DFT results

formula, space group, case, experiment, functional, remark, result
MnZnSe2, R3m, "Cr-for-Mn substitution (site 2 of 2), 25% Cr", -, DFT (PBE), -, M_tot per cell 19 μ_B; maximum atom-resolved spin moment 4.240 μ_B
BiInSe3, R3m, "2D form, 2 layers", -, PBEsol+D3(BJ), doubtful, ionization potential 6.0 eV
Ge2STe, Pm, "Al-for-Ge substitution (2-fold site), under +0.8% of biaxial strain in the (001) plane (on the ordered crystal's own axes), 1 in 16", -, HSE06 hybrid DFT, -, calculated E_gap (HOMO-LUMO) 0.000 eV
CsCl-type nickel monoaluminide, -, -, -, DFT-LDA, -, D(E) averaged from about 0.2 eV below to about 0.2 eV above EF 0.406 states/eV per atom; average electron speed at the Fermi level 7.510 10⁵ m/s
Hf5Zr, P-6m2, "(11-20)-oriented surface, 7.9 Å film", -, DFT (PBEsol), -, surface energy 2.0 J m-2
copper, -, "thin (111)-oriented layer, about 8 Å thick", -, DFT (PBEsol), -, D(E) averaged from about 0.2 eV below to about 0.2 eV above EF 0.331 states/eV per atom
alpha-cristobalite silicon dioxide, P43212, "(001)-oriented surface, 8.8 Å film", SiO2 (phase not stated): mean surface energy = 0.307 J/m² (silica), DFT (PBE), doubtful: it includes the strain energy of another functional's geometry, surface energy 1.9 J m-2
TiTa2NbCo8, P3m1, "neutral Nb-on-Ta antisite (next to 12 Co, 1 Nb and 3 Ti), 36-atom cell", -, DFT (PBEsol), -, D(E) averaged from about 0.4 eV below to about 0.4 eV above EF 1.404 states/eV per atom; degree of spin polarisation around EF -7.46 %; M_tot per cell 9.645 μ_B; maximum atom-resolved spin moment 0.622 μ_B
CuPt-ordered Ga2PAs, -, "(11-20)-oriented surface, 7.8 Å film", -, DFT (PBE), -, electron affinity χ 4.1 eV
HfSnO4, P21/c, "(001)-oriented surface, 5.3 Å film", -, r2SCAN meta-GGA, -, electron affinity χ 4.0 eV
Ta5NbC3, Cm, -, -, r2SCAN meta-GGA, -, average volume per atom 14 Å³/atom
AgAl, P-6m2, "(11-20)-oriented surface, 8.9 Å film", -, DFT-LDA, -, calculated energy band gap 0.0 eV